Simulation summary

ωB97M-V/SMD//B3LYP-D4 predicts that the second TS in the aqueous Mo-O bond-breaking reaction between NH₃ and the MoO₂(OH)-OMoO₂OH cluster model of MoO₃ (3 further explicit waters, etchant at 1 mol/L, a path on which the metal first binds the new group; at this point: Mo-O breaks) (remark: the vibrations don't confirm a saddle) has an IAO atomic charge at the Mo centre of 1.89 e and an IAO-derived partial atomic charge on the O being displaced of -0.73 e.
ωB97M-V/SMD//B3LYP-D4 gives the TS3 structure on the aqueous-phase pathway for Mo–O scission of MoO₂(OH)-OMoO₂OH (a molecular model of MoO₃) by the HF₂⁻ anion (3 further explicit waters, etchant at 1 mol/L, a path on which the metal first binds the new group; at this point: Mo-O breaks) an IAO atomic charge at the Mo centre of 1.99 e and an IAO-derived partial atomic charge on the O being displaced of -0.75 e.